Calculated properties

1. gaseous SiFI2, name: fluorodiiodosilyl radical: ωB97M-V//ωB97X-D3(BJ) AIE 7.52 eV
2. Al3Sc (space group Pm-3m, cubic), isolated 0.71 nm thick (111) slab, 3-atomic-layer slab, ordered O adsorption on the top side at a coverage of 3.5 × 10¹⁴ atoms/cm²: r2SCAN meta-GGA (remark: not checked against measurements) [E(slab + n O) − E(slab) − (n/2) E(O2)]/n without ZPE -4.85 eV
3. surface of dried amorphous SiO2, with exposed Si atoms under strain and 1.4 free OH per square nanometre, C atom (bonded to H, 2 C and N; one of 2 alike) of intact adsorbed SiH3(NiPr2), surface concentration Γ = 0.69 nm⁻²: r2SCAN ΔSCF on r2SCAN+rVV10 geometries (remark: not checked against measurements; one small patch, and a learned potential made the glass; the surface is metastable, as it has a lower form; at best metastable, as a reacted form is lower) core-level C 1s binding-energy shift (relative to C bonded to H, N and 2 C in gaseous SiH3(NiPr2)) 0.56 eV, initial-state part of the C 1s shift (relative to C bonded to H, N and 2 C in gaseous SiH3(NiPr2)) 1.37 eV, final-state (screening) part of the C 1s shift (relative to C bonded to H, N and 2 C in gaseous SiH3(NiPr2)) -0.81 eV
4. the gas-phase silylation Cu(acac)2 + Si2H6 → Cu(SiH3)(acac) + SiH3OC(CH3)(CHC(CH3)(O)), acac: acetylacetonate: PBE0-D3(BJ)//ωB97X-D3(BJ) (remark: not checked against measurements) enthalpy of reaction at 298 K 88.5 kJ/mol
5. the aqueous oxidation of the Si-Si bond of SiH-Si across the dimer of a nine-atom cage cut from Si(100) and capped with H (a cluster model of silicon) by peracetic acid, 3 further explicit waters, etchant at 1 mol/L, one-step oxidation: LC-ωPBE-D3(BJ)/SMD//B3LYP-D4 (remark: this method missed its lab check; the change with temperature is unreliable) log10(k_Eyring/s⁻¹) per bond at 80 °C with 1 mol/L etchant -7.9
6. the gas-phase dissociative ionization e⁻ + GaMe(NMe3) → Ga(NMe3) + CH3⁺ + 2 e⁻: CCSD(T)//ωB97X-D3(BJ) (remark: not checked against measurements) reaction threshold energy from thermochemistry at 0 K 12.46 eV
7. Si(111) whose top-layer Si atoms each carry one Cl, etch step (*Si)2SiCl2 → the surface without it + SiCl2(g) (SiCl2 leaving; once the site has reacted with 1 HCl), lateral cell area of 1.15 nm²: r2SCAN+rVV10 (remark: this method missed its lab check on barriers; includes the strain of a crowded layer) energy barrier 1.92 eV, reverse barrier from an intermediate 0.25 eV, largest cumulative energy rise from any state to a later one on the reaction and desorption pathway 2.18 eV
8. hydroxylated ZrO2(-111) in the monoclinic phase, with 4.5 bridging OH/nm², reaction C6H11O* + H2 → C6H12O + H* at a full inhibitor layer of 3-hexyne (bound by hexyne + H* → C6H11*; 3.0 per nm²), lateral cell area: 1.33 nm²: r2SCAN+rVV10 (remark: this method missed its lab check on layers' densities and losses; a higher saddle may lie on the way) energy barrier with respect to the adsorbed state 1.33 eV, transition-state level, with the zero of energy at the separated reactants 1.25 eV